First-principles data

## Mg4AuCu (I422)
PBEsol results
resistivity ρ at 300 K: 5.5 uOhm cm

## hexagonal Zr2CTe (P63/mmc), on the lattice of Zr2BTe
PBEsol results
resistivity ρ at 300 K: 20.1 uOhm cm

## MoB2 (I41/amd), on the lattice of TaB2
PBEsol results
remark: doubtful
resistivity ρ at 300 K: 68.2 uOhm cm
experiment: unstrained MoB2 (phase not stated): resistivity = 45 μΩ cm (293 K)

## tetragonal W2TiB2 (P4/mbm)
PBEsol results
resistivity ρ at 300 K: 13.6 uOhm cm

## rhombohedral Sc2InC (R-3m)
PBEsol results
resistivity ρ at 300 K: 26.2 uOhm cm

## cubic ZrNi4Ag (F-43m)
r2SCAN results
resistivity ρ at 300 K: 12.4 uOhm cm

## WNi2 (Immm)
r2SCAN results
resistivity ρ at 300 K: 15.2 uOhm cm

## rhombohedral Lu2NS (R3m), on the lattice of Sc2NS
PBEsol results
resistivity ρ at 300 K: 20.5 uOhm cm

## Sc2HfCu (P4/mmm)
PBEsol results
resistivity ρ at 300 K: 35.8 uOhm cm

## BaSr2CaZn (P4/mmm)
PBEsol results
resistivity ρ at 300 K: 97.0 uOhm cm

## heazlewoodite (Ni3S2)
r2SCAN results
resistivity ρ at 300 K: 18.3 uOhm cm

## orthorhombic NiSi (Pmmn)
PBEsol results
resistivity ρ at 300 K: 10.2 uOhm cm
experiment: NiSi (Pnma): resistivity = 10.5 μΩ cm (298 K)

## hexagonal Ni6GeSi2 (P-62m)
PBEsol results
resistivity ρ at 300 K: 13.7 uOhm cm

## tetragonal YRhCuSi2 (I-4m2), on the lattice of YAuCuSi2
r2SCAN results
resistivity ρ at 300 K: 29.9 uOhm cm

## tetragonal TaIrPtNi (I-4m2)
r2SCAN results
resistivity ρ at 300 K: 15.8 uOhm cm

## rhombohedral Ca2AuB (R3m)
r2SCAN results
resistivity ρ at 300 K: 30.1 uOhm cm

## tetragonal Zr2In (I4/mmm)
PBEsol results
resistivity ρ at 300 K: 32.2 uOhm cm

## face-centered cubic Au, +1.5% uniaxial strain along [111]
r2SCAN results
remark: doubtful: the cell may not be fully relaxed
resistivity ρ at 300 K: 2.9 uOhm cm
experiment: unstrained Au (Fm-3m): resistivity = 2.3 μΩ cm (bonding wire)

## MgCdZn2 (I-4m2)
PBEsol results
resistivity ρ at 300 K: 7.5 uOhm cm

## BaMgPt2Zn (I-4m2)
r2SCAN results
resistivity ρ at 300 K: 18.1 uOhm cm

## cubic ZrRu2In (Fm-3m)
r2SCAN results
resistivity ρ at 300 K: 27.8 uOhm cm

## tetragonal ZnScSe2 (P4/mmm), on the lattice of MgScSe2
PBEsol results
resistivity ρ at 300 K: 26.6 uOhm cm

## tetragonal ordered Mg0.5Zn0.5Ti (P4mm)
PBEsol results
remark: doubtful
resistivity ρ at 300 K: 82.2 uOhm cm

## NbTaWMo (Pmmm)
PBEsol results
resistivity ρ at 300 K: 4.2 uOhm cm